DFT results

(001)-oriented polar orthorhombic Hf₀.₅Zr₀.₅O₂ (space group Pca2_1) between short-circuited (110)-oriented molybdenum electrodes (8 cation planes thick, ordered alloy, bcc Mo strained to fit the film, abrupt single-domain model, polarization counted from cubic fluorite, with 1/2 F added for each outermost cation at its top interface) was studied in PBEsol on r2SCAN+rVV10 geometries (remark: not checked against measurements; such voltages were far off in lab checks, mostly with the wrong sign), where its built-in potential Vbi (n-type Schottky barrier at the top electrode minus that at the bottom, at D = 0) equals -0.01 V.
Within r2SCAN-D4//ωB97X-D3(BJ), the dissociative (e,2e) reaction of gas-phase MoClBr₂ leading to neutral MoClBr and the Br⁺ ion (remark: not checked against measurements) is found to have a thermochemical threshold at 0 K of 15.25 eV.
gaseous C2F5Br (name: bromopentafluoroethane) was studied in PBE0-D3(BJ)//ωB97X-D3(BJ), where its ionisation energy (vertical) equals 11.65 eV and its adiabatic ionisation potential (AIP) equals 11.18 eV.
the gas-phase dissociation Mo(NtBu)2(NH2)2⁻ → Mo(NtBu)(NH2)2⁻ + NtBu was studied in ωB97M-V//ωB97X-D3(BJ) (remark: not checked against measurements), where its ΔE of dissociation at 0 K equals 4.39 eV.
Within DFT-PBEsol, the band of the wag of OH2 bonded to Hf (mixed with the rock of OH2 bonded to Hf; the higher in wavenumber of 2 such; 3 modes per cell) on hydroxylated m-HfO₂(-111) with 2.3 terminal OH, 2.3 bridging OH and 2.3 adsorbed H₂O per nm² (1.3 nm² cell) (remark: such values missed their lab check in r2SCAN+rVV10) is found to have an intensity-weighted mean harmonic frequency of 1108 cm^-1.
Sn on Ge's site at the 30° Shockley partial in Ge [Fd-3m] (Burgers vector 1/6⟨112⟩, line along ⟨110⟩, glide plane (111), core structure: glide set, with its core atoms paired along the line, one defect per 16.1 Å of line) was studied in HSE06 on r2SCAN geometries (remark: the same calculation in r2SCAN missed its lab check in Si; an electronic state is unsure), where its Eb to the dislocation (q = 0, Eb > 0 attractive) equals 0.24 eV.
gaseous In(OiPr)3 (name: triisopropoxoindium) was studied in ωB97M-V without VV10//ωB97X-D3(BJ), where its permanent dipole moment equals 0.01 D.
Al₀.₇₅Sc₀.₂₅N (wurtzite), La content 8.33% of cation sites ((0001) film at -1% biaxial strain, one quasi-random Al32Sc12La4N48 cell, uniform polarization reversal through the layered hexagonal structure) was studied in HSE06 on r2SCAN+rVV10 geometries (remark: not checked against measurements), where its barrier height for polarization switching equals 402.9 meV per formula unit.
antipolar orthorhombic (Pbca) HfO2 with Zr on 75% of the cation sites, with the dopants filling adjacent cation planes in turn, normal to the polar phase's a axis (stress-free, Zr24Hf8O64 cell) was studied in DFT (LDA) (remark: not checked against measurements), where its energy difference from the polar Pca2_1 phase, E − E(Pca2_1) equals -14.6 meV per formula unit.
The etch step (*Ge)SiF3 + *Ge-F → *Ge + *Ge + SiF4(g) (SiF4 leaving, with a neighbour's F; once the site has reacted with 2 F2; Ge in place of three of the site's Si neighbours) on Si(100)-(2×1) slab fully F-capped at the dimers, one F per dimer atom (1.18 nm² cell) was studied in HSE06-D3(BJ)//r2SCAN+rVV10 with a ωB97M-V cluster correction (remark: r2SCAN+rVV10 missed its lab check on barriers), where its activation energy Ea equals 0.65 eV and its transition-state energy relative to the adsorbed products equals 0.94 eV.
beryllium- and tin-codoped wurtzite GaN, with 4.17% and 4.17% of cation sites occupied, respectively (stress-free, one quasi-random Ga44Be2Sn2N48 cell) was studied in r2SCAN+rVV10, where its CN_eff(N) equals 4.0 and its mean bond length at N sites equals 1.942 Å.
interstitial O in a heterostructure of monoclinic HfO₂(001) between Ti₃AlC(001) electrodes (4.1 Å inside the electrode from interface 1, 7.5×10¹³ per cm²) was studied in LAK (remark: one site in one model; not checked against measurements), where its defect formation energy, EF set by the metal electrode, μ from the total energy of the O₂ molecule equals -3.85 eV.